{"formula": "intermetallic YZr2Au", "sg": "P4mm, tetragonal", "xc": "MACE-MPA-0 (machine-learned potential)", "modulus of rigidity (Hill average) [GPa]": 34.26, "Young's modulus E in the Hill approximation [GPa]": 89.55, "elastic constant C11 [GPa]": 128.4, "elastic constant C12 [GPa]": 36.84, "elastic constant C13 [GPa]": 64.47, "elastic constant C33 [GPa]": 108.1}
{"formula": "Cs2CaH2F2", "sg": "I4/mmm, tetragonal", "xc": "BEEF-vdW", "cell volume per atom [Å^3/atom]": 24}
{"formula": "NaZnP", "sg": "P-6m2", "xc": "PBEsol", "theoretical band-gap energy [eV]": 0.5}
{"formula": "lanthanum rhodium bismuth oxide (LaRhBiO6)", "sg": "P312, trigonal", "xc": "PBEsol", "mean density of states in a window of roughly ±0.2 eV centred on E_F [states/eV per atom]": 0.524, "spin polarization near the Fermi level [%]": -56.20, "modulus of rigidity (Hill average) [GPa]": 46.95, "Young's modulus E in the Hill approximation [GPa]": 125.7, "elastic constant C11 [GPa]": 219.9, "elastic constant C12 [GPa]": 122.3}